Simulation summary

| crystal | space group | system | functional | remark | result |
|---|---|---|---|---|---|
| rhombohedral ZnInGaO4 (indium gallium zinc oxide) | R3m | Zn vacancy, ordered model, charge -2 | GGA-PBEsol | its small supercell probably lowers the symmetry; a lower structure may have been missed; this charge state may not be the stable one | distance from the vacancy to the nearest O atom 2.04 Å; separation between the vacant lattice site and the 2nd closest neighboring oxygen atom 2.17 Å; O–vacancy separation for the 3rd to 4th closest O atoms 2.20 Å; d(vac–O) for the 5th nearest O atom 2.60 Å |
| cubic RuAl (ruthenium aluminide) | Pm-3m | under a constant hydrostatic pressure of 8 GPa, in shear on (110) along [001], other stresses relaxed, stress and strain counted from the hydrostatic state | r²SCAN | run without spin, though a magnetic state lies lower at the highest stress | Ru-Al bond length (most elongated bond of this type) under a shear strain of 17.5% 2.829 Å |
| substitutional Cr on the Se site in freestanding 2H-MoSe2 monolayer | - | - | r²SCAN+rVV10 | - | most stable charge state for EF at midgap 0.00 e |
| amorphous hydrogenated carbon (a-C:H) containing 36 at.% hydrogen (C96H54 model) | - | one He atom, at one cell's bottleneck, in a ring of 21 C atoms, centred 1.48 Å from the nearest atom of the undisturbed glass, closest contact He to H 1.77 Å | r²SCAN+rVV10 | not checked against measurements; the glass is a bond-switching model | energy barrier for permeation from the gas phase to the highest saddle point on the most favourable path through the glass 0.47 eV; energy barrier for diffusion along the easiest path through the glass (highest point minus lowest-energy site) 0.52 eV; ZPE correction to the permeation barrier 0.05 eV |
| Si(110)-Cl surface | - | reaction P(SiH3)3(g) + Cl* → P(SiH3)2* + SiH3Cl(g) (exchange with a surface group; the two bonds swap partners) at a surface Si atom, 1.25 nm² cell | r²SCAN+rVV10 | includes the strain of a crowded layer; the saddle may be that of another motion | ZPE correction to the activation barrier, relative to the adsorbed state 0.08 eV; ZPE correction to the transition state energy, referenced to the separated reactants 0.08 eV |
| gas-phase dissociation CF3COMe → CF3C(O)CH2 + H | - | parent molecule: 1,1,1-trifluoroacetone | CCSD(T)//ωB97X-D3(BJ) | not checked against measurements | BDE(0 K) 4.10 eV |
| VCoB3 | Cmcm | r2SCAN structure, axes c < a < b | LAK | - | ρλ along the a axis at constant λ 11.2 ×10⁻¹⁶ Ω m²; b-axis ρ₀λ figure of merit in the constant-mean-free-path approximation 29.3 ×10⁻¹⁶ Ω m²; (ρ₀λ)_c, constant mean free path 10.5 ×10⁻¹⁶ Ω m²; ρλ (constant λ, from direction-averaged σ) 13.7 ×10⁻¹⁶ Ω m² |
| gas-phase reaction SiMe3(OMe) + NH3 → SiMe2(NH2)(OMe) + CH4 | - | - | PBE0-D3(BJ) | - | absolute value of the TS imaginary frequency 1081 1/cm; TS N-H bond distance (cleaving bond) 1.154 Å; TS Si-C bond distance (cleaving bond) 2.421 Å; interatomic distance between carbon and hydrogen in the transition state, for the bond that forms 1.570 Å; interatomic distance between silicon and nitrogen in the transition state, for the bond that forms 1.866 Å |